Computed values

At the LAK on r2SCAN geometries level, an O atom (bonded to 4 Zn; 3.92 Å from the defect) at interstitial H (charge +1; as a hydroxyl; nearest metals Zn at 2.3 Å, Zn at 2.4 Å, In at 2.6 Å, In at 2.8 Å and In at 2.9 Å) in amorphous In-Zn mixed oxide with a molar In-to-Zn ratio of 1:3 (remark: such values missed their lab check; a learned potential made the glass) shows a ¹⁷O quadrupolar coupling constant C_Q of -2.06 MHz.
According to LAK on r2SCAN geometries, an O atom (bonded to 2 Ga and 1 Zn; 3.60 Å from the defect) at an O vacancy holding one H (charge +1; as H on metal; the missing O was bonded to 2 Ga and 1 Zn; nearest metals Ga at 1.6 Å, Ga at 2.0 Å, Zn at 2.5 Å, Zn at 3.1 Å and Zn at 3.3 Å) in amorphous Ga-Zn oxide (Ga:Zn = 1:1) (remark: such values missed their lab check; a learned potential made the glass) has a ¹⁷O quadrupolar coupling constant C_Q of 4.35 MHz.